Task: estimate the r²SCAN+D3(BJ) result for a sheet of W2S3Te (Pmc21) (1 layer).
Answer: mean nearest-neighbor separation 2.455 Å, out-of-plane distance between the outermost atoms 3.498 Å, lattice parameter a 3.261 Å and unit cell dimension b 5.609 Å

Task: estimate the PBEsol result for Ga substituting for In in CuAu-ordered AlInAs2 (P-4m2) (1 in 8).
Answer: lattice parameter a 4.137 Å, cell parameter along the c axis 5.847 Å, average distance from the dopant site to its 4 nearest neighbors 2.469 Å and relative change in mean atomic volume -1.324 %

Q: What does r2SCAN give for HgZn3Na4As4 (No. 121)?
A: The E_f is -0.46 eV atom⁻¹.

Q: What does r²SCAN+D3(BJ) give for a nanosheet of PtTiSe2Te2 (No. 6) (N = 2 layers)?
A: The electronic DOS in a window of about ±0.2 eV centered on the Fermi energy is 0.202 states/eV per atom.

Task: estimate the r2SCAN result for a neutral oxygen interstitial in VTi2HfO8 (No. 10) (24-atom cell, μ_i = μ_i(pure element)) (remark: doubtful: it includes the strain energy of another functional's geometry).
Answer: defect formation energy 1.74 eV

Q: What does PW91 give for PbBa3S2O10 (No. 8)?
A: The Pb2SO5–Ba2SO5 mixing energy (C2/m endmembers as reference) is -48.56 meV atom⁻¹.

Q: What does PBE give for the (110) surface of LiPN2 (I-42d) (8.1 Å film)?
A: The IP is 6.07 eV.

Task: estimate the HSE06 result for sulfur incorporated on the iodine sublattice in a sheet of CdI2 (cadmium iodide) (doped with 7.14% sulfur, biaxially strained in-plane by +1%).
Answer: computed largest spacing between adjacent energy levels near the Fermi level 2.484 eV, computed electronic gap between occupied and empty levels 1.189 eV, total spin moment per cell 1 Bohr magnetons and maximum site-projected spin moment 0.469 Bohr magnetons

Q: What does PBEsol give for the (11-20) surface of Pb2SnSe3 (P-3m1) (4.3 Å film)?
A: The IP is 4.63 eV.

Q: What does SevenNet-0 (machine-learned potential) give for indium incorporated on the molybdenum sublattice (site 2 of 2) in MoW2N3 (No. 156) (on 1 of 8 sublattice sites)?
A: The energy of substitution is 1.45 eV.

Q: What does HSE06 give for a sheet of r-BN (R3m) (2 layers) (remark: doubtful)?
A: The IP is 6.68 eV.

Task: estimate the PBE+D3(BJ) result for Li3PSeS3 (No. 8).
Answer: Li3PS4–Li3PSe4 mixing energy (I-42m endmembers as reference) 2.016 meV atom⁻¹